- calcite-type GaBO3 (R-3c): r2SCAN meta-GGA calculated band gap 5.03 eV
- hexagonal HfCo$_{3}$B$_{2}$ (P6/mmm, no. 191): DFT (PBEsol) bulk modulus 277 GPa
- SrPdTl2 (Cmcm): r2SCAN+rVV10 net magnetic moment 0.00 μB per atom
- tetragonal LaGaN$_{2}$ (I-42d, no. 122): r2SCAN meta-GGA electronic permittivity 7.48